Calculated properties

crystal & symmetry & theory & result \\
\hline
TlYbI3 & Cmcm & r2SCAN+rVV10 & atomic volume 38.5 Å^3/atom \\
Hf2Pd2Ge & P4/mbm & r2SCAN & ε2 at 0.5 eV excluding the intraband (Drude) term 33; ε2 at 0.75 eV excluding the intraband (Drude) term 31; ε2 at 1 eV excluding the intraband (Drude) term 35; ε2 at 1.25 eV excluding the intraband (Drude) term 43; ε2 at 1.5 eV excluding the intraband (Drude) term 33; ε2 at 2 eV excluding the intraband (Drude) term 24 \\